Computed values

According to r2SCAN with the gap of HSE06, with independent particles, Si7Se12S2 (space group I-42d) has a k (film, λ = 193 nm) of 1.13 and a 193 nm refractive index (RI) of the film of 2.69.

According to DFT-r2SCAN, CaZnGaSi₅As₂ (space group P3̄m1, trigonal) (temperature: 300) has a phonon thermal conductivity κph in the direction where it is highest, from the Boltzmann equation with r2SCAN at room temperature of 16.75 W/mK, a κL (avg., isotopically pure, 300 K, r2SCAN-BTE) of 12.84 W/mK, a Γ_4ph/Γ_total of heat-carrying phonons at room temperature (r2SCAN, BTE) of 11.4 %, a phonon mean free path at 50% cumulative lattice thermal conductivity at room temperature (BTE, r2SCAN) of 34.0 nm, a r2SCAN phonon thermal conductivity in the a direction at room temperature from Boltzmann transport theory of 16.75 W/mK and a κ_lat,b (300 K, BTE, r2SCAN) of 16.75 W/mK.

At the DFT-HSE06 level, 2H-BaCoO₃ (space group P6₃/mmc, hexagonal) shows a calculated Eg^dir of 2.60 eV.

At the r2SCAN+rVV10 level, CuSbTe₂ (space group C2/m, monoclinic) shows a bulk elastic modulus of 34 GPa.